silicon, point defect Be$_\text{Si}$, charge -1, spin 1/2, about C3v symmetry, nucleus: Si with 4 Si at 2.36 Å, 7.6 Å from the atom with the most spin, mean of 3 alike by r2SCAN on HSE06 geometries (remark: probably depends on the cell's size) => net spin on the atom (in its Voronoi cell) 0.009 electrons